[SCAN] ordered Ga0.2Al0.8Sb (No. 119): me* = 0.13 m0
[r2SCAN+D4] Mg6Se5S (No. 189): me* = 0.38 m0
[WC] Cd2La2CuAgP4 (Cm) (remark: doubtful: the gap is so narrow that the bands may be inverted): me* = 0.29 m0
[r2SCAN] lutetium gallium aluminum selenide (LuGaAl2Se6) (No. 160): me* = 0.21 m0
[PBEsol] Mg2SrPAs (No. 107): me* = 0.25 m0
[r2SCAN] calcium magnesium carbide (CaMgC3) (No. 31): me* = 0.57 m0
[PBEsol] Ge2BiSbS5 (No. 8) (remark: doubtful: the gap is so narrow that the bands may be inverted): me* = 0.16 m0
[PBEsol] LiHfNO (Pmmn): me* = 0.56 m0
[TM] Zn4HgCdS4Se2 (No. 8): me* = 0.12 m0
[LDA] SnAlAgTeS3 (No. 1): me* = 0.20 m0
[r2SCAN+D3(BJ)-ATM] ordered Cd0.25Hg0.5Zn0.25Te (No. 82): me* = 0.04 m0
[SOGGA11] CoCs2S2F (No. 164): me* = 1.24 m0
[BEEF-vdW] KIBr2 (No. 194): me* = 0.64 m0
[LDA] beryllium copper bromide (BeCu2Br4) (No. 121): me* = 0.25 m0
[PBEsol] MgBeZn2S4 (R3m): me* = 0.22 m0
[LDA] lithium silver zinc bromide (LiAgZnBr4) (No. 82): me* = 0.28 m0
[PBEsol] ordered AgSn0.5Ge0.5Br3 (No. 146): me* = 0.71 m0
[r2SCAN] ordered In0.2Ga0.2Al0.6N (No. 160): me* = 0.26 m0
[r2SCAN] ordered ZnSn0.5Ge0.5P0.5As1.5 (No. 1): me* = 0.05 m0
[rVV10] Sn2ZrS2Se4 (No. 156): me* = 0.47 m0
[HSE06+D3(BJ)] Al2Ge4O11 (P-1): me* = 0.44 m0
[r2SCAN] ordered Rb0.5K0.5Ba0.5Sr0.5Br3 (No. 146): me* = 0.40 m0
[PBEsol] Mg2LiTlSe4 (Cm): me* = 0.12 m0
[LDA] strontium lutetium silver selenide (SrLuAgSe3) (No. 63): me* = 0.63 m0
[PBEsol] ordered Mg0.25Cd0.25Zn0.5S (No. 111): me* = 0.18 m0
[r2SCAN] ordered Cs0.2K0.4Na0.4H (No. 12): me* = 0.65 m0
[HSE06+D3(BJ)] Bi8Te9S3 (Pm) (remark: doubtful): me* = 0.25 m0
[HSE06] Cs2TeF4Br2 (No. 139) (remark: doubtful): me* = 0.78 m0
[r2SCAN] francium lutetium sulfide (FrLuS2) (No. 194): me* = 0.44 m0
[r2SCAN] NaLaSe2 (P-3m1) (remark: doubtful): me* = 1.04 m0
[BLYP] PdNa2ClBr3 (No. 38): me* = 0.74 m0
[EV93] Al6P3As2Sb (No. 25): me* = 0.35 m0